Zn2PbSrO2S2 (P3m1, no. 156) / rev-vdW-DF2 (remark: without LO-TO splitting) / highest phonon wavenumber at q = 0 (without LO–TO splitting) 569 cm-1
Ti$_2$Pt$_3$Ni$_3$ (Pmmm), +0.5% uniaxial strain parallel to [010] / DFT (PBEsol) / computed energy gap 0.0 eV
TaW$_3$S$_7$Te (P3m1) / r2SCAN+D3(BJ) / atomic volume 19 Å³ per atom
Hf$_4$Mn (I4/m), with the lattice vectors of Ta$_4$Mn / DFT (r2SCAN) / N(E) within ~0.2 eV of E$_F$ 0.830 states/eV per atom / Hill-averaged shear modulus G$_H$ 71.73 GPa / E$_{VRH}$ 192.7 GPa / second-order elastic constant C$_{11}$ 292.6 GPa / second-order elastic constant C$_{12}$ 172.4 GPa / second-order elastic constant C$_{13}$ 141.3 GPa
ordered MnHgS$_{1.5}$Te$_{0.5}$ (Pmmm) / DFT (LDA) (remark: not the ground state) / computed energy gap 0.0 eV
Fe13Ni (Amm2), -1.5% biaxial strain in the (100) plane / DFT (PBEsol) (remark: doubtful) / N(E) within ~0.4 eV of E$_F$ 1.193 states/eV per atom / spin polarization around the Fermi energy 5.48 % / largest local spin magnetic moment μ$_{spin}$ 1.470 Bohr magnetons / elastic strain energy 9.457 meV atom⁻¹ / direction-averaged in-plane stress σ$_{ip}$ (positive for tension) -10.56 GPa
ZnAl$_2$SnN$_4$ (Pm) / DFT (PBEsol) / conduction-band effective mass 0.17 mₑ
Sc$_3$Mn$_2$Pd (P4/mmm), with the lattice vectors of Ti$_3$Mn$_2$Pd / DFT (r2SCAN) / computed energy gap 0.0 eV